When PbSrBiSbO$_{6}$ [F-43m] is calculated with AM05, the lowest optical phonon at the zone centre (negative if imaginary) is -198.4 cm⁻¹.
When AuCuBr6 [R-3] is calculated with SevenNet-l3i5 (machine-learned potential), the lowest optical phonon at the zone centre (negative if imaginary) is -60.75 cm⁻¹.